Bi<sub>4</sub>Sb<sub>4</sub>SeS<sub>3</sub>Te<sub>8</sub>, two-dimensional crystal / GGA-PBEsol (remark: doubtful) / conduction band minimum below the vacuum level: 4.12 eV
trigonal GaAlBAs<sub>3</sub> (P3m1, no. 156), neutral Al<sub>Ga</sub> defect, 24-site supercell, all Δμ = 0 relative to the elemental phases / GGA-PBE / formation enthalpy: -0.25 eV
MnCoNi2 (Pmmm) / MEAM (force field) (remark: not the ground state) / B<sub>0</sub>: 182 GPa
rhombohedral AuInO<sub>2</sub> (R-3m, no. 166), neutral Au<sub>In</sub> defect, 28-atom supercell / LDA / DOS within ~0.4 eV of E<sub>F</sub>: 0.290 states/eV per atom
NiAl (R-3m), (11-20) surface, 5.5 Å film / r²SCAN (remark: doubtful) / DOS within ~0.2 eV of E<sub>F</sub>: 0.523 states/eV per atom
orthorhombic CrO<sub>3</sub> (Ama2, no. 40), N<sub>O</sub> defect (site 1 of 3), doped with 4.17% nitrogen / PBE+D3(BJ) / total magnetization of the cell: 1.002 μ_B
ordered In0.5Ga0.5AlSe3 (R3) / GGA-PBE (remark: doubtful) / G<sub>Hill</sub>: 24.66 GPa / E<sub>VRH</sub>: 65.77 GPa / ν<sub>H</sub>: 0.334 / polycrystalline longitudinal sound velocity: 4.359 km s⁻¹ / polycrystalline shear wave velocity: 2.178 km s⁻¹ / θ<sub>D</sub> from the mean sound velocity: 256.7 K
monoclinic Nb<sub>3</sub>W<sub>3</sub>C<sub>5</sub> (Cm, no. 8) / GGA-PBEsol / formation energy: -0.32 eV per atom
trigonal NbSiC<sub>2</sub> (P3m1, no. 156), N<sub>C</sub> defect (site 1 of 6), 1 of 18 replaced / GGA-PBE / lattice parameter a: 3.212 Å / unit-cell parameter c: 16.50 Å / mean distance between the dopant and its 4 nearest neighbours: 1.975 Å / relative variation of the volume per atom: -0.547 %
cubic TiSiO<sub>4</sub> (F-43m, no. 216), neutral Va<sub>Ti</sub> defect, 24-atom supercell / PBEsol+U / total magnetization of the cell: 4 μ_B / maximum spin magnetic moment on a single atom: 0.811 μ_B
hexagonal Y<sub>2</sub>OTe<sub>2</sub> (P-6m2, no. 187), (11-20) face, thickness t = 8.0 Å / GGA-PBE / conduction band minimum below the vacuum level: 3.38 eV
orthorhombic NaLiO<sub>8</sub>Cl<sub>2</sub> (Amm2, no. 38), (010) face, thickness t = 10.2 Å / GGA-PBE / surface energy per unit area: 0.08 J/m2